1. tetragonal NaSnSbBr6 (space group P42nm): r²SCAN+rVV10 mean Bader charge (Na) 0.88 e, mean Bader charge (Sn) 1.23 e, mean Bader charge (Sb) 1.45 e, mean Bader charge (Br) -0.59 e
2. Pt3I8 (space group P41212): r²SCAN+rVV10 mean Bader charge (Pt) 0.01 e, mean Bader charge (I) 0.00 e
3. tetragonal Mg4In4Sn5 (space group I4/m): r2SCAN mean Bader charge (Mg) 1.43 e, mean Bader charge (In) -0.39 e, mean Bader charge (Sn) -0.83 e
4. Y2CuGe3 (space group Pmm2): r2SCAN mean Bader charge (Y) 1.66 e, mean Bader charge (Cu) -0.62 e, mean Bader charge (Ge) -0.90 e
5. tetragonal ZrNiGa5 (space group P4/mmm): r2SCAN mean Bader charge (Zr) 1.35 e, mean Bader charge (Ni) -0.56 e, mean Bader charge (Ga) -0.16 e
6. YPd2Al (space group P63/mmc): r2SCAN mean Bader charge (Y) 1.77 e, mean Bader charge (Pd) -1.60 e, mean Bader charge (Al) 1.44 e
7. monoclinic Rb6Si2OS6 (space group P21/c): r²SCAN+rVV10 mean Bader charge (Rb) 0.81 e, mean Bader charge (Si) 2.88 e, mean Bader charge (O) -1.72 e, mean Bader charge (S) -1.49 e
8. C21H14N2O3 (space group P21): r²SCAN+rVV10 mean Bader charge (C) 0.23 e, mean Bader charge (H) 0.08 e, mean Bader charge (O) -1.16 e, mean Bader charge (N) -1.29 e